Simulation summary

compound, space group, system, method, Em(V_Na) along the lowest-barrier path (MLIP) [eV]
sodium calcium chloride NaCa2Cl5, "Cmcm, #63", "ion: Na, by: vacancy, directions: 1", a learned potential (on structures that it relaxed and DFT didn't), 0.33